Calculated properties

Q: What does ωB97M-V/SMD//B3LYP-D4 give for the third transition state for Si–N bond cleavage by aqueous HF2⁻ in the silicon nitride cluster model Si(NHSiH3)2F-NHSiH3 (3 further explicit waters, etchant at 1 mol/L, associative path; at this point: Si-N breaks)?
A: The Wiberg bond index (WBI) for the Si-N bond to the departing group is 0.13, the charge of the central Si in Knizia's intrinsic atomic orbital scheme is 1.90 e and the leaving N atom charge (IAO) is -1.00 e.

Task: estimate the r2SCAN+rVV10 result for a free-standing (100) film of 6 cation layers cut from β (C2/m) Ga2O3 (indexed on a 12.2 × 3.0 × 5.8 Å cell, 2×1 cell, with 4 HF taken up on each face per 35 Å² cell) (remark: not checked against measurements).
Answer: mean cation Bader charge QB in cation layer 1 from the surface, averaged over the upper and lower faces 1.98 e, mean cation Bader charge QB in cation layer 2 from the surface, averaged over the upper and lower faces 1.95 e and mean cation Bader charge QB in cation layer 3 from the surface, averaged over the upper and lower faces 1.96 e

Q: What does rev-vdW-DF2 give for the reaction cyclo[CCHCHCHCHCH]* → cyclo[CCCHCHCHCH]* + H* on Mo/N-terminated β-Mo2N(001) (remark: not checked against measurements)?
A: The ΔEr (each adsorbed species calculated separately) is -0.09 eV.

Q: What does r2SCAN give for an O atom (bonded to 1 Ga and 3 Zn; 3.00 Å from the defect) at interstitial H (charge -1; as H on metal; nearest metals Zn at 1.6 Å, Zn at 1.8 Å, Zn at 1.9 Å, Zn at 3.3 Å and Zn at 3.4 Å) in amorphous gallium zinc oxide with an atomic Ga:Zn ratio of 1:5 (remark: not checked against measurements; a learned potential made the glass; usually not the lowest form at this charge; without the cell's charged background, about 0.2 eV higher per unit of positive charge; with the core hole its sign may differ)?
A: The O 1s binding energy shift in the initial-state approximation, relative to the O mean in the pristine film is 0.14 eV and the initial-state ΔBE(O 1s) vs. the same atom without the defect is -0.24 eV.

Task: estimate the scalar-relativistic MP2 result for a single gas-phase pair of neutral Co and Ru atoms (state: lowest found, energy reference: free atoms) (remark: not checked against measurements; less sure, as one determinant describes the pair poorly; far from CCSD(T), as second order isn't enough).
Answer: interaction energy at a separation of 1.4 Å 6.055 eV, interaction energy at a separation of 1.6 Å -0.633 eV and interaction energy at a separation of 1.8 Å -6.713 eV

Q: What does r2SCAN+rVV10 give for single Sc atom on suspended single-layer 1H-WS2 with one V_S in the top face (at the saddle point for penetration through the sheet)?
A: The signed height from the midplane of the layer, positive above is -0.59 Å, the electrons lost by Sc according to Bader charge analysis is 1.47 e, the Sc magnetic moment (Hirshfeld) is 0.24 μ_B, the total magnetisation is 1 μ_B, the d_min(Sc–S) is 2.28 Å and the d_min(Sc–W) is 2.49 Å.

Q: What does r2SCAN with a full core hole give for an O atom (of a hydroxyl; neighbours Ga at 1.93 Å (which has 5 O), In at 2.12 Å (5 O); H at 0.993 Å; 0.99 Å from the defect) at interstitial H (charge +1; as a hydroxyl; nearest metals Ga at 2.4 Å, In at 2.6 Å, In at 2.6 Å, In at 2.9 Å and In at 3.2 Å) in amorphous indium gallium oxide with an atomic In:Ga ratio of 1:1 (1 eV broadening, energies calibrated against the measured ZnO peak) (remark: such values missed their lab check; a learned potential made the glass)?
A: The X-ray absorption onset E_onset at the O K edge (0.25 Mb criterion) is 533.25 eV, the E_centroid (O K-edge XAS, 528–548 eV) is 539.53 eV, the O K-edge XANES peak energy (peak 1 of 2) is 538.5 eV and the O K-edge XAS peak position (peak 2 of 2) is 546.4 eV.

Task: estimate the r2SCAN ΔSCF on r2SCAN+rVV10 geometries result for an O atom (in Cl3H2HfO3Sn; bonded to H and Sn; accepting an H bond from O) of the adsorbed product of the step Sn-O-H* + HfCl4 → Sn-O-HfCl3* + HCl (earlier: SnCl4 binds at O-H and loses Cl as HCl, then H2O replaces the grafted group's Cl with OH, releasing HCl (three times)) on α-cristobalite SiO2(101) slab with single (Q3) silanols at a coverage of 4.9 nm⁻² (at a coverage of 0.61/nm²) (remark: not checked against measurements; the product may have lower forms).
Answer: O 1s BE shift from O with 2 bonded H neighbors in H2O vapor -1.24 eV, ΔBE_initial(O 1s) vs. O bonded to 2 H in H2O(g) 1.42 eV and screening contribution to the O 1s binding energy shift with respect to O bound to 2 H atoms in gaseous H2O -2.66 eV

Task: estimate the r2SCAN+rVV10 result for wz-AlN:Zn,Zr with 16.7% Zn and 16.7% Zr as percentages of all cation sites ((0001) film, -3% epitaxial strain, one Al32Zn8Zr8N48 SQS supercell, single-domain state) (remark: this method missed its lab check).
Answer: substrate-clamped piezoelectric constant d33,f in the out-of-plane direction 4.11 pm/V

Task: estimate the r2SCAN result for an O atom (bonded to 2 In and 1 Zn; to 2 In, 1 Ga and 1 Zn without the defect; 3.82 Å from the defect) at interstitial H (charge +1; as a hydroxyl; nearest metals In at 2.5 Å, Ga at 2.7 Å, In at 2.7 Å, In at 2.8 Å and In at 3.1 Å) in amorphous In-Ga-Zn-O (In:Ga:Zn = 2:1:1) (remark: not checked against measurements; a learned potential made the glass; without the cell's charged background, about 0.2 eV higher per unit of positive charge; with the core hole its sign may differ).
Answer: O 1s binding energy shift in the initial-state approximation, relative to the O mean in the pristine film -0.31 eV and initial-state ΔBE(O 1s) vs. the same atom without the defect -0.04 eV

Task: estimate the vdW-DF2 result for HexSH adsorbed on W(110), with half a layer of O in threefold hollows (2×1) (coverage 0.88 per nm², reacted: split into C6H13S (on W) and H (on W), 1 S-H bond opened) (remark: not checked against measurements; other products may be lower).
Answer: ΔE_ads, reactive, from the gas phase (exothermic < 0) -1.85 eV

Q: What does r2SCAN give for Ba-doped tetragonal (P42/nmc) Hf0.25Zr0.75O2 with Ba on 6.25% of cation sites and compensating vacancies on 3.12% of O sites (cell and ions relaxed to zero stress, single Zr23Hf7Ba2O62 SQS cell) (remark: not checked against measurements; the tetragonal cell is distorted, and is tetragonal only on average)?
A: The short lattice constant of the pseudocubic cell is 5.125 Å, the pseudocubic lattice parameter bpc, with apc ≤ bpc ≤ cpc is 5.190 Å and the longest pseudocubic lattice constant is 5.193 Å.

Q: What does B2GP-PLYP-D3(BJ)//ωB97X-D3(BJ) give for the gas-phase dissociative electron attachment e⁻ + ZrCl3(OiPr) → ZrCl3⁻ + OiPr (remark: not checked against measurements; a ground state's spin is unsure; spin-contaminated)?
A: The Eth (thermochemical, 0 K) is 3.96 eV.

Q: What does HSE06 give for a magnesium substitutional on aluminum (Mg_{Al}) in rhombohedral LaAlO3 (minimum-energy configuration at every charge state) (remark: rough, as the host's stress is far from linear; the supercell may bias an open shell's anisotropy; not checked against measurements)?
A: The ε(+1/0) − E_VBM at ΔV/V = -1.5% (hydrostatic) is 0.206 eV, the ε(+1/0) − E_VBM at ΔV/V = +1.5% (hydrostatic) is 0.241 eV, the thermodynamic transition level ε(+1/0) relative to the valence band maximum under +2% biaxial strain in the (001) plane is 0.252 eV, the defect level E(+1/0) − Ev in the most stable orientation, uniaxially stressed along [100] to -1% strain is 0.130 eV and the defect level E(+1/0) − Ev in the most stable orientation, uniaxially stressed along [100] to +1% strain is 0.193 eV.

Q: What does RPBE//rev-vdW-DF2 give for the reaction Al(acac)* → Al* + acac* on Rh(111) (acac: acetylacetonate) (remark: this method puts whole depositions too far uphill)?
A: The ΔEr (each adsorbed species calculated separately) is 2.32 eV.

Q: What does PBEsol ΔSCF on r2SCAN+rVV10 geometries give for a Cl atom (in Cl3Ti; bonded to Ti, and to 2 Mo of the surface) of the adsorbed product of the step TiCl4 → TiCl3* + Cl* on p(2×1)-O/Mo(110) (0.5 ML, threefold hollow) (at a coverage of 0.89/nm²) (remark: not checked against measurements; the product may have lower forms)?
A: The ΔEB(Cl 2p3/2) relative to Ti-bonded Cl in TiCl4 gas with the surface's pre-adsorption work function added is -2.10 eV.

Task: estimate the optB88-vdW//r2SCAN+rVV10 result for the reaction C5H13O3Si* + H2 → C5H14O3Si + H* at a full inhibitor layer of trimethoxy(propyl)silane (bound by Si(nPr)(OMe)3 + H* → SiC5H13O2* + CH4O; 2.0 per nm²) on non-crystalline TiO2 with 4.1 surface OH groups per square nanometer (1.46 nm² of surface per supercell) (remark: r2SCAN+rVV10 missed its lab check on layers' densities and losses; one patch of a glass that a learned potential made).
Answer: activation barrier relative to the adsorbed state 1.92 eV, transition-state level, with the zero of energy at the separated reactants 1.81 eV, ΔE_rxn (separated reactants → adsorbed products) 1.63 eV, E(separated products) − E(separated reactants) 2.90 eV and desorption energy E_des of the gas-phase product 1.27 eV

Task: estimate the PBEsol result for the band of the antisymmetric Hf-O stretch of O bonded to three Hf (mixed with the skeletal bend at Hf bonded to seven O; the 3rd highest in wavenumber of 3 such; one mode per cell) at the reacting site after the step O-H* + HfCl4 → O-HfCl3* + HCl on hydroxylated monoclinic HfO2(001) slab carrying 7.6 bridging OH groups per square nanometer (computational cell 1.1 nm² in area) (remark: the product may have lower forms).
Answer: avg. bond length (stretching bonds) 2.090 Å

Q: What does LAK on r2SCAN geometries give for 3C-SiC (F-43m) with P on 1.56% of the C sites (7.6×10²⁰ cm⁻³) (periodic array of neutral dopants, at the undoped r2SCAN lattice, no spin-orbit coupling) (remark: not checked against measurements)?
A: The energy shift of the top of the valence band on doping, with the cores of the host atoms lined up is -0.007 eV, the VBM spectral weight is 99 %, the percentage contribution of phosphorus to the valence band maximum (VBM) is 2.0 %, the ΔEC on doping (host-core aligned) is -0.088 eV, the CBM spectral weight is 99 % and the P character of the CBM is 1.8 %.

Task: estimate the PBEsol result for a single Ti adatom on Ti(0001) at −1.5% biaxial strain (remark: the same calculation in r2SCAN+rVV10 missed its lab check on metal adatoms; the program warned about an electronic state).
Answer: adatom binding energy relative to the free atom (negative = bound) -5.190 eV

Task: estimate the ωB97X-D3(BJ) result for gaseous SiOCl⁺ (singlet, cation of: chlorooxosilicon).
Answer: zero point energy (ZPE) 0.151 eV

Q: What does r2SCAN give for an O vacancy holding two H (charge +1; as H2; the missing O was bonded to 2 In, 1 Ga and 1 Zn; nearest metals Zn at 2.3 Å, In at 2.3 Å, In at 2.5 Å, Ga at 2.5 Å and In at 3.3 Å) in amorphous In-Ga-Zn-O (In:Ga:Zn = 1:2:1) (remark: not checked against measurements; a learned potential made the glass; this form is never the stable one in HSE06)?
A: The overall ESR hyperfine broadening from In, Ga and H nuclei (standard deviation σ) is 150.8 mT, the residual In, Ga and H hyperfine-induced ESR width without the dominant nucleus (SD of the full spectrum about its centre) is 44.6 mT and the normalized participation ratio of the spin density (~170-atom cell) is 0.073.

Task: estimate the ωB97M-V/SMD//B3LYP-D4 with no outer waters result for aqueous [Mn(C5H7O2)(H2O)4]⁺ (octahedral, sextet, ligand bound by 2 carbonyl O; ligand, in any protonation state: acetylacetonate).
Answer: lowest Wiberg bond order from Mn to the ligand's carbonyl O 0.20, highest Wiberg bond order from Mn to the ligand's carbonyl O 0.21, minimum Mn–water Wiberg bond order 0.13 and WBI_max(Mn–OH₂) 0.14

Task: estimate the PBE0-D3(BJ)/SMD//B3LYP-D4 with no outer waters result for the aqueous conversion of [Mg(HO2)(H2O)5]⁺ (octahedral, singlet, ligand bound by 1 O, protonated at O) to [Mg(HO2)(H2O)4]⁺ (trigonal bipyramidal, singlet, ligand bound by 1 O, protonated at O) (balanced by liquid water; ligand, in any protonation state: peroxide) (remark: not checked against measurements).
Answer: standard Gibbs energy change (ΔG°, 25 °C) 5.4 kJ/mol

Task: estimate the LAK on r2SCAN geometries result for an O atom (bonded to 2 In and 1 Ga; 2.74 Å from the defect) at an O vacancy holding one H (charge +1; as H on metal; the missing O was bonded to 2 In and 1 Ga; nearest metals Ga at 1.7 Å, In at 2.0 Å, In at 2.4 Å, Ga at 3.3 Å and Zn at 3.8 Å) in InGaZnO4 (amorphous, low density, 4.75 g/cm³) (remark: such values missed their lab check; a learned potential made the glass).
Answer: ¹⁷O quadrupolar coupling constant C_Q 4.97 MHz

Q: What does ωB97X-D3(BJ) give for the transition structure for gas-phase silyl-group transfer between MoOCl3 and SiH4 to form MoO(SiH3)Cl2 and HCl (doublet pathway)?
A: The imaginary-mode wavenumber (magnitude) is 603 cm-1, the Mo–H distance for the extra bond between the two reactants is 2.02 Å, the MBO(Mo–H) for the additional bond between reactants 1 and 2 is 0.18, the overall charge on the first reactant's atoms by Hirshfeld (stockholder) partitioning is -0.06 e and the Nα − Nβ on the first reactant fragment is 0.98.

Task: estimate the harmonic transition-state theory on rev-vdW-DF2 result for cleavage of hydrogen from surface-bound SiH3Br, with SiH2Br and H both staying adsorbed, on Mo3Si(110) terminated by silicon (remark: this method missed its lab check on barriers; it probably has a faster way to split).
Answer: 200 °C forward rate constant, log10(k/s⁻¹) 10.9, 300 °C forward rate constant, log10(k/s⁻¹) 11.3, 400 °C forward rate constant, log10(k/s⁻¹) 11.7 and log10 of the probability of reaction per surface impingement from the gas at 300 °C 0.0

Q: What does PBEsol on HSE06 geometries give for the silver-hydrogen pair (Ag_{Si}–H_{i}) in diamond cubic Si (No. 227) (charge +1, spin 1/2, about C1 symmetry, nucleus: Si with 3 Si at 2.31 to 2.38 Å and 1 Ag at 2.40 Å, 4.16 Å from the atom with the most spin) (remark: the isotropic part lacks core polarization)?
A: The isotropic hyperfine constant a(²⁹Si) is -19.0 MHz and the ²⁹Si anisotropic hyperfine parameter b (with A∥ = a + 2b) is -10.1 MHz.

Q: What does LDA give for wurtzite-structure Al0.75Sc0.25N with 8.33% of its cation sites occupied by Y ((0001) film, +3% biaxial strain, Al32Sc12Y4N48 SQS cell, homogeneous polarization switching via the h-BN-like structure)?
A: The spontaneous polarization Ps (half the switched charge along c) is 82.6 μC cm⁻².

Task: estimate the PBE0-D3(BJ)/SMD//B3LYP-D4 result for the aqueous hydrolysis of the Si-N bond of Si(NHSiH3)3-NH2 (Si3N4 cluster model) assisted by F⁻ (associative pathway, 3 additional explicit waters, etchant concentration 1 mol/L) (remark: this method missed its lab check; ωB97M-V's Si-N barriers are far below those from measured etch rates).
Answer: overall free-energy barrier ΔG‡ (25 °C, largest climb from the reactants or any earlier minimum) 99.6 kJ/mol and lg(k/s⁻¹) per bond from Eyring theory at 25 °C and c(etchant) = 1 mol/L -4.6

Task: estimate the r2SCAN+rVV10//rev-vdW-DF2 result for the surface reaction CHNH* → CH* + NH* on the Si termination of TiSi(210) indexed with b < c < a (remark: not checked against measurements).
Answer: ΔEr (each adsorbed species calculated separately) -0.98 eV

Q: What does DD-PBE0 give for the O-site N dopant in amorphous InGaZnO (In/Ga/Zn = 1/1/2) (O site, originally CN = 3 with r(O–Zn) = 1.92, 1.95 Å and r(O–In) = 2.11 Å) (remark: a learned potential made the glass; not checked against measurements, and a related check on crystals missed; a single hole may be bound too weakly; one site in one model; includes a lasting rearrangement of the glass)?
A: The (+/0) thermodynamic transition level below the conduction band edge is 0.61 eV and the (+/0) thermodynamic transition level above the valence band edge is 2.85 eV.